Crystal, Symmetry, Functional, Average volume per atom [Å^3/atom]
PdPtSi2, Pmn21, rMS-RPBEl, 14.8
Ta2TlRb3S2Br10, "Pmm2, orthorhombic", DFT-PBEsol, 30.7
MgYPdAg, F-43m, DFT-PBEsol, 19.5
Hg4MgO5, "I4/m, tetragonal", DFT-PBEsol, 13.6